Calculations on ordered Pd2CuIn0.5Ga0.5 [I4/mmm, #139] with AM05 yield a spectral reflectance at 589 nm of 61.20 %, an index of refraction n for 589 nm light of 2.481, an imaginary part of the refractive index at 589 nm of 3.668, an index of refraction n for 193 nm light of 1.462 and an imaginary part of the refractive index at 193 nm of 1.677.
Calculations on Ba2BiTaO6 [C2/m] with G0W0+BSE yield a spectral reflectance at 589 nm of 16.74 % and an index of refraction n for 589 nm light of 2.385.
With rev-vdW-DF2, we obtain for AuGeSb [F-43m, #216] (+3% uniaxial deformation along [110]) a spectral reflectance at 589 nm of 67.38 %, an index of refraction n for 589 nm light of 2.758, an imaginary part of the refractive index at 589 nm of 4.439, an index of refraction n for 193 nm light of 0.725 and an imaginary part of the refractive index at 193 nm of 2.215.
With r2SCAN, we obtain for the nickel germanide NiGe [P63/mmc, #194] a spectral reflectance at 589 nm of 54.89 %, an index of refraction n for 589 nm light of 2.677, an imaginary part of the refractive index at 589 nm of 3.196, an index of refraction n for 193 nm light of 1.378 and an imaginary part of the refractive index at 193 nm of 2.158.
Calculations on the lead telluride PbTe [P63/mmc, #194] (-1% uniaxial deformation along [0001]) with WC yield a spectral reflectance at 589 nm of 62.83 %, an index of refraction n for 589 nm light of 4.673, an imaginary part of the refractive index at 589 nm of 4.255, an index of refraction n for 193 nm light of 0.523 and an imaginary part of the refractive index at 193 nm of 1.763. Experimentally, unstrained PbTe (Fm-3m) has a refractive index of 5.73 (long-wavelength limit, n infinity).
Calculations on TiAgAl3 [P3m1] with r2SCAN yield a spectral reflectance at 589 nm of 42.08 %, an index of refraction n for 589 nm light of 2.746, an imaginary part of the refractive index at 589 nm of 2.221, an index of refraction n for 193 nm light of 0.866 and an imaginary part of the refractive index at 193 nm of 2.303.
With r2SCAN, we obtain for Hf3IrCu2Al3 intermetallic [P-62m, #189] (under 12 GPa) a spectral reflectance at 589 nm of 50.35 %, an index of refraction n for 589 nm light of 3.136, an imaginary part of the refractive index at 589 nm of 2.856, an index of refraction n for 193 nm light of 2.071 and an imaginary part of the refractive index at 193 nm of 2.127.
Calculations on ordered Mg0.5Zn0.5S0.25Se0.75 [P-421m, #113] with B3PW91 yield a spectral reflectance at 589 nm of 15.18 %, an index of refraction n for 589 nm light of 2.277, an imaginary part of the refractive index at 589 nm of 0.000, an index of refraction n for 193 nm light of 3.145 and an imaginary part of the refractive index at 193 nm of 1.371.
Calculations on CaAuAs [P-6m2] (+1.2% uniaxial strain along [1-100]) with PBEsol yield a spectral reflectance at 589 nm of 46.33 %, an index of refraction n for 589 nm light of 3.665, an imaginary part of the refractive index at 589 nm of 2.356, an index of refraction n for 193 nm light of 1.640 and an imaginary part of the refractive index at 193 nm of 1.823.
Calculations on Zr2Co2Li intermetallic [Immm, #71] (ε = -3% along [010], all other strain components zero) with r2SCAN yield a spectral reflectance at 589 nm of 56.13 %, an index of refraction n for 589 nm light of 3.369, an imaginary part of the refractive index at 589 nm of 3.410, an index of refraction n for 193 nm light of 0.896 and an imaginary part of the refractive index at 193 nm of 2.369.
With r2SCAN, we obtain for the silver tungsten bromide Ag2WBr6 [R-3, #148] (+1.5% (0001) biaxial strain) a spectral reflectance at 589 nm of 14.94 %, an index of refraction n for 589 nm light of 1.996, an imaginary part of the refractive index at 589 nm of 0.640, an index of refraction n for 193 nm light of 2.307 and an imaginary part of the refractive index at 193 nm of 0.927.
Calculations on NbMo3S2Se6 [P3m1, #156] with HLE17 yield a spectral reflectance at 589 nm of 45.45 %, an index of refraction n for 589 nm light of 4.573, an imaginary part of the refractive index at 589 nm of 1.573, an index of refraction n for 193 nm light of 1.257 and an imaginary part of the refractive index at 193 nm of 1.982.
With MGGAC, we obtain for TiW2Mn intermetallic [P4/nmm, #129] (+1.2% (001) biaxial strain) a spectral reflectance at 589 nm of 54.51 %, an index of refraction n for 589 nm light of 4.087, an imaginary part of the refractive index at 589 nm of 3.171, an index of refraction n for 193 nm light of 1.237 and an imaginary part of the refractive index at 193 nm of 3.030.
With r2SCAN+rVV10, we obtain for rhombohedral graphite (C) a spectral reflectance at 589 nm of 27.30 %, an index of refraction n for 589 nm light of 2.526, an imaginary part of the refractive index at 589 nm of 1.211, an index of refraction n for 193 nm light of 0.837 and an imaginary part of the refractive index at 193 nm of 0.631. As measured, C (diamond) has a refractive index of 2.43 (at 500 nm, wavelength approximate).
With AM05, we obtain for the thorium rhodium arsenide ThRhAs [P-43m, #215] a spectral reflectance at 589 nm of 50.89 %, an index of refraction n for 589 nm light of 3.144, an imaginary part of the refractive index at 589 nm of 2.904, an index of refraction n for 193 nm light of 1.352 and an imaginary part of the refractive index at 193 nm of 2.227.
Calculations on the tantalum boride Ta2B [I4/mcm, #140] (+3% (001) biaxial strain) with PBEsol yield a spectral reflectance at 589 nm of 49.01 %, an index of refraction n for 589 nm light of 3.719, an imaginary part of the refractive index at 589 nm of 2.627, an index of refraction n for 193 nm light of 2.432 and an imaginary part of the refractive index at 193 nm of 2.106.
Calculations on rocksalt SnTe [Fm-3m, #225] (ε = +1.5% along [111], all other strain components zero) with vdW-DF-cx yield a spectral reflectance at 589 nm of 72.95 %, an index of refraction n for 589 nm light of 3.285, an imaginary part of the refractive index at 589 nm of 5.497, an index of refraction n for 193 nm light of 1.508 and an imaginary part of the refractive index at 193 nm of 2.087. When unstrained SnTe (Fm-3m) is measured, the refractive index is 6.5 (at 1000 nm, 298 K).
With rev-vdW-DF2, we obtain for GeH4 [Pmma, #51] a spectral reflectance at 589 nm of 10.28 %, an imaginary part of the refractive index at 589 nm of 0.701, an index of refraction n for 193 nm light of 1.395 and an imaginary part of the refractive index at 193 nm of 1.237.
Calculations on TiAl2 intermetallic [Cmmm, #65] ([001], [010] shear strain component = +6.75%) with r2SCAN yield a spectral reflectance at 589 nm of 55.90 %, an index of refraction n for 589 nm light of 3.263, an imaginary part of the refractive index at 589 nm of 3.380, an index of refraction n for 193 nm light of 1.449 and an imaginary part of the refractive index at 193 nm of 3.104.
Calculations on the calcium tungsten tin oxide Ca4WSnO8 [P4/mmm, #123] (using the Sr4WSnO8 cell parameters) with PBEsol yield a spectral reflectance at 589 nm of 9.956 %, an index of refraction n for 589 nm light of 1.838, an imaginary part of the refractive index at 589 nm of 0.333, an index of refraction n for 193 nm light of 2.112 and an imaginary part of the refractive index at 193 nm of 1.011.
Calculations on the zinc indium tin antimonide ZnIn2SnSb4 [Pmm2, #25] with SOGGA yield a spectral reflectance at 589 nm of 42.03 %, an index of refraction n for 589 nm light of 3.968, an imaginary part of the refractive index at 589 nm of 1.642, an index of refraction n for 193 nm light of 0.711 and an imaginary part of the refractive index at 193 nm of 2.045.
With PBEsol, we obtain for α-Ta2C [P-3m1, #164] ([1-100], [0001] shear strain component = +1.12%) a spectral reflectance at 589 nm of 47.40 %, an index of refraction n for 589 nm light of 3.416, an imaginary part of the refractive index at 589 nm of 2.545, an index of refraction n for 193 nm light of 2.172 and an imaginary part of the refractive index at 193 nm of 2.061.
Calculations on ZnGa2SnO6 [R3] with HSE06+BSE yield a spectral reflectance at 589 nm of 12.58 % and an index of refraction n for 589 nm light of 2.099.
Calculations on Ga3Al5N7Sb [P3m1] with PBEsol yield a spectral reflectance at 589 nm of 13.98 %, an index of refraction n for 589 nm light of 1.419, an imaginary part of the refractive index at 589 nm of 0.864, an index of refraction n for 193 nm light of 2.286 and an imaginary part of the refractive index at 193 nm of 1.253.